[optB88-vdW//rev-vdW-DF2] AlH(CH3)2I(a) → Al(CH3)2I(a) + H(a) on the Al-terminated (110) face of Al3Ta (remark: this method puts whole depositions too far uphill): energy of reaction with all species adsorbed separately = 0.18 eV
[LDA on r²SCAN+rVV10 geometries] freestanding HfO2 membrane with (112) faces and 8 cation layers, derived from the tetragonal P42/nmc polymorph, HF adsorbed on both surfaces at 3 per 36 Å² each, indexed to lattice parameters 3.6, 3.6 and 5.2 Å (remark: not checked against measurements): polymorph energy of the bulk from which the slab was cut, measured from the monoclinic (P21/c) bulk = 114.6 meV per cation
[r²SCAN+rVV10] B3 AlSb, interstitial C (remark: the spin is unsure; a lower state may be missing): m_loc(C), q = -1, PAW-sphere projection = 0.05 μB
[r²SCAN+rVV10] Cu(111) with an adatom, reaction Cu* + 2 HCl(g) + 2 PMe3(g) → CuCl2(PMe3)2(g) + H2(g) at the added Cu atom (originally bonded to 3 Cu), lateral cell area of 1.37 nm² (remark: not checked against measurements): total reaction energy per atom removed = -2.55 eV